Within r2SCAN, Ca3Cu2O4Cl2 (space group I4/mmm) (+1.2% uniaxial strain along [001]) is found to have a mean transverse strain of -0.119 %.
Within PBEsol, the cobalt nickel germanide CoNiGe4 (space group R-3m) (+1% uniaxial strain along [0001]) is found to have a mean transverse strain of -0.337 %.
Within PBEsol, silicon dioxide (SiO2) (space group P6222) (-3% uniaxial strain along [1-100]) is found to have a mean transverse strain of 0.967 %.
Within PBE, B4 zinc(II) oxide (-2% uniaxial strain along [11-20]) is found to have a mean transverse strain of 0.695 %.
Within r2SCAN, InAlP2 (space group R3m) (+2.4% uniaxial strain along [11-20]) is found to have a mean transverse strain of -0.632 %.
SnSiC2 (space group P63mc) (-1.5% uniaxial strain along [11-20]) was studied in PBEsol, where its mean transverse strain equals 0.286 %.
Al5N2PAs2 (space group R3m) (-0.8% uniaxial strain along [0001]) was studied in PBE, where its mean transverse strain equals 0.234 %.
WS2 (space group P63/mmc) (-1.5% uniaxial strain along [1-100]) was studied in PBE+D3(BJ), where its mean transverse strain equals 0.255 %.
Within PBEsol, B5P3As2 (space group R3m) (-1.5% uniaxial strain along [0001]) is found to have a mean transverse strain of 0.161 %.
Within PBEsol, the lithium tantalum cobalt oxide Li4TaCo3O8 (space group R-3m) (-1.5% uniaxial strain along [0001]) is found to have a mean transverse strain of 0.309 %.
Within PBEsol, the yttrium scandium oxide YSc3O6 (space group R3) (+1.6% uniaxial strain along [0001]) is found to have a mean transverse strain of -0.244 %.
Within PBE, rhombohedral BTO (+2% uniaxial strain along [0001]) is found to have a mean transverse strain of -0.148 %.
Within PBEsol, TaNbCN (space group P3m1) (-0.75% uniaxial strain along [0001]) is found to have a mean transverse strain of 0.355 %.
Within r2SCAN, In3AlP3As (space group P3m1) (-0.75% uniaxial strain along [0001]) is found to have a mean transverse strain of 0.160 %.
TaCo3 (space group R-3m) (+4.5% uniaxial strain along [0001]) was studied in PBE, where its mean transverse strain equals -0.935 %.
Within rVV10, WMoSTe3 (space group P3m1) (-2.4% uniaxial strain along [1-100]) is found to have a mean transverse strain of 0.476 %.
Within PBE, MnPtTe2 (space group P-3m1) (+1.5% uniaxial strain along [11-20]) is found to have a mean transverse strain of -0.581 %.
the titanium tantalum carbide Ti3Ta5C4 (space group P3m1) (-0.5% uniaxial strain along [0001]) was studied in PBEsol, where its mean transverse strain equals 0.109 %.
Ge2Sc2Te5 (space group P-3m1) (+2% uniaxial strain along [1-100]) was studied in rVV10, where its mean transverse strain equals -0.484 %.
Within PBEsol, Cd4SnSiO8 (space group I-4) (+1.5% uniaxial strain along [001]) is found to have a mean transverse strain of -0.592 %.
Within LDA, the strontium copper oxide Sr2CuO4 (space group I4/mmm) (-1.5% uniaxial strain along [001]) is found to have a mean transverse strain of 0.392 %.
1T-tin(IV) selenide (+2% uniaxial strain along [1-100]) was studied in PBE+D3(BJ), where its mean transverse strain equals -0.688 %.
the Zr-Ni-Cu compound ZrNiCu (space group P-62m) (-0.75% uniaxial strain along [1-100]) was studied in PBE, where its mean transverse strain equals 0.315 %.
gray antimony (Sb) (-1% uniaxial strain along [11-20]) was studied in PBEsol, where its mean transverse strain equals 0.357 %.